Task: estimate the LAK on r2SCAN geometries result for an O atom (bonded to 2 Ga and 2 Zn; 2.77 Å from the defect) at interstitial H (charge +1; as a hydroxyl; nearest metals Ga at 2.5 Å, Zn at 2.6 Å, Zn at 2.7 Å, In at 2.7 Å and Zn at 3.1 Å) in InGaZnO$_4$ (amorphous) (remark: such values missed their lab check; a learned potential made the glass).
Answer: ¹⁷O quadrupolar coupling constant C_Q -2.04 MHz